transition-state theory with Eckart tunneling on r²SCAN-D4//ωB97X-D3(BJ) gives the gas-phase conversion of MoO$_2$I$_2$ to MoO$_2$(HCOO)I via protonolysis by HCOOH with release of HI (remark: the same calculation in ωB97M-V missed its lab check on rates) a log10(k$_∞$/cm³ molecule⁻¹ s⁻¹) at 100 °C of -21.0, a log10(k$_∞$/cm³ molecule⁻¹ s⁻¹) at 200 °C of -19.6, a log10(k$_∞$/cm³ molecule⁻¹ s⁻¹) at 300 °C of -18.7 and a log10(k$_∞$/cm³ molecule⁻¹ s⁻¹) at 400 °C of -18.0.
transition-state theory with Eckart tunneling on PW6B95-D3(BJ)//ωB97X-D3(BJ) predicts that the gas-phase protolysis Rh(acac)(cod) + HI → Rh(cod)I + Hacac (Hacac: acetylacetone (enol), acac: acetylacetonate, cod: 1,5-cyclooctadiene) (remark: the same calculation in ωB97M-V missed its lab check on rates) has a log10(k$_∞$/cm³ molecule⁻¹ s⁻¹) at 100 °C of -15.7, a log10(k$_∞$/cm³ molecule⁻¹ s⁻¹) at 200 °C of -15.4, a log10(k$_∞$/cm³ molecule⁻¹ s⁻¹) at 300 °C of -15.2 and a log10(k$_∞$/cm³ molecule⁻¹ s⁻¹) at 400 °C of -15.0.